Formula & Symmetry & System & Functional & Remark & Result \\
\hline
CdO & F-43m & (110) surface, 5.5 Å film & optB88-vdW & - & electron affinity 5.0 eV \\
Pd6SiGe2 & No. 143 & - & MACE-MPA-0 (machine-learned potential) & - & speed of sound (shear waves, polycrystal) 2.060 km s⁻¹; Debye temperature derived from elastic moduli 279.1 K \\
Mo4S6TeSe & - & two-dimensional structure & WC & doubtful & ionisation energy 5.7 eV \\
Ti3W3Al2C4 & P-3m1 & - & SevenNet-0 (machine-learned potential) & - & elastic stiffness coefficient c44 29.31 GPa; VRH Poisson's ratio 0.388 \\
Ta3Nb2C5 (tantalum niobium carbide) & No. 12 & neutral vacant niobium site, cell size N_atoms = 30 & DFT-PBEsol & - & N(E) within ~0.4 eV of EF 0.284 states/eV per atom \\
InGaSb2 (indium gallium antimonide) & No. 156 & - & DFT-PBEsol & - & unit-cell edge length a 4.443 Å; cell length c 7.339 Å; crystal density 5.667 g/cm³; average nearest-neighbor distance 2.694 Å; minimum atomic pair distance r_min 2.655 Å \\
Sr2OS & No. 166 & (11-20) facet, 5.9 Å thick & DFT-PBEsol & - & electron affinity 2.4 eV \\
GeSnO4 & No. 65 & (010) facet, 10.0 Å thick & DFT (LDA) & - & electron affinity 6.7 eV \\
intermetallic MnBi & No. 194 & (11-20) facet, 8.4 Å thick & DFT (LDA) & - & N(E) within ~0.2 eV of EF 0.729 states/eV per atom; near-EF spin polarization -2.81 %; max. atomic spin moment ms 3.489 Bohr magnetons \\
MgHgO2 (magnesium mercury oxide) & No. 156 & - & DFT-PBEsol & - & heat of formation -1.4 eV/atom \\
ZrTiSi4 & Amm2 & - & rVV10 & - & N(E) within ~0.2 eV of EF 0.230 states/eV per atom \\
HfSSe & C2/m & sheet, 2 layers & HSE06@PBE & - & ionisation energy 6.1 eV \\